Simulation summary

Mg3Rh2Cu3 (Pmmm, No. 47)
functional: r²SCAN
energy of formation: -0.24 eV/atom

LiRhZrO4 (Imma, No. 74)
functional: r²SCAN
energy of formation: -2.35 eV/atom

La5MgIn4 (P4/mmm)
functional: r²SCAN
energy of formation: -0.54 eV/atom

CaY2Zn2 (Cmcm)
functional: r²SCAN
energy of formation: -0.24 eV/atom

Cu2ICl3 (Pm)
functional: r2SCAN+rVV10
energy of formation: -0.62 eV/atom

LuPd5As (P4/mmm)
functional: r²SCAN
energy of formation: -0.76 eV/atom

K6Tl3Cl14 (P3, No. 143)
functional: r2SCAN+rVV10
energy of formation: -1.66 eV/atom

La6Bi3SbAs2 (C2/m, No. 12)
functional: r2SCAN+rVV10
energy of formation: -1.49 eV/atom

Cd2CoO4 (P2_1/c, No. 14)
functional: r2SCAN+U
energy of formation: -1.12 eV/atom

MgAgAu4Al2 (R-3m)
functional: r²SCAN
energy of formation: -0.34 eV/atom

CeAc2CrO6 (Fm-3m, No. 225)
functional: r2SCAN+U
energy of formation: -3.23 eV/atom

Mn2Co3IrGa2 (P-4m2, No. 115)
functional: r²SCAN
energy of formation: -0.30 eV/atom

YSc2Au4Si4 (Immm, No. 71)
functional: r²SCAN
energy of formation: -0.70 eV/atom

UI2Br2 (C2/c, No. 15)
functional: r2SCAN+rVV10
energy of formation: -1.30 eV/atom
measured: UI2Br2 (phase not stated): formation enthalpy -660.4 kJ/mol (single crystal, 298 K)

C20H18N2O8 (P-1, No. 2)
functional: r2SCAN+rVV10
energy of formation: -0.35 eV/atom

HfPt2 (Cmcm, No. 63)
functional: r²SCAN
energy of formation: -1.11 eV/atom

LaZnGa (P6_3/mmc, No. 194)
functional: r²SCAN
energy of formation: -0.60 eV/atom

CsRbMn2Br6 (C2/c, No. 15)
functional: r2SCAN+U+rVV10
energy of formation: -1.51 eV/atom

Ba3Th2NpN6 (C2/m, No. 12)
functional: r²SCAN
energy of formation: -1.34 eV/atom

CaEuBr4 (P2/m, No. 10)
functional: r2SCAN+rVV10
energy of formation: -2.28 eV/atom

cesium diiodobromide (CsI2Br) (Pnma, No. 62)
functional: r2SCAN+rVV10
energy of formation: -1.06 eV/atom

Sc3AgAu2 (P4/mmm, No. 123)
functional: r²SCAN
energy of formation: -0.67 eV/atom

TaV2Rh (Ama2, No. 40)
functional: r²SCAN
energy of formation: -0.33 eV/atom

La6SnGe2Te3 (C2/m, No. 12)
functional: r2SCAN+rVV10
energy of formation: -1.46 eV/atom